Within r²SCAN shifted to the HSE06 gap, Y3IrO7 (Cmcm, #63) is found to have a n(0) of 2.34, an electronic part of the relative permittivity (εel) of 5.46, a refractive index n (λ = 589 nm) of 2.40, a zero-frequency electronic birefringence Δn(0) of 0.052, an optical anisotropy Δn (589 nm) of 0.406 and an energy at which direct absorption first reaches 1 per micrometre of 1.74 eV.
Within r²SCAN+rVV10 shifted to the HSE06 gap, BaAcGaS4 (P2_1/m, #11) is found to have a n(0) of 2.28, an electronic part of the relative permittivity (εel) of 5.21, a refractive index n (λ = 589 nm) of 2.37, a zero-frequency electronic birefringence Δn(0) of 0.063, an optical anisotropy Δn (589 nm) of 0.065 and a reciprocal dispersive power of 19.
BaCrSeO6 (C2, #5) was studied in r²SCAN shifted to the HSE06 gap, where its n(0) equals 1.97, its electronic part of the relative permittivity (εel) equals 3.90, its refractive index n (λ = 589 nm) equals 2.03, its zero-frequency electronic birefringence Δn(0) equals 0.165, its optical anisotropy Δn (589 nm) equals 0.202 and its reciprocal dispersive power equals 18.
Within r²SCAN+U shifted to the HSE06 gap, Sr3CrTi2O9 (C2/m) is found to have a n(0) of 2.26, an electronic part of the relative permittivity (εel) of 5.10, a refractive index n (λ = 589 nm) of 2.38, a zero-frequency electronic birefringence Δn(0) of 0.113, an optical anisotropy Δn (589 nm) of 0.195 and an energy at which direct absorption first reaches 1 per micrometre of 2.58 eV.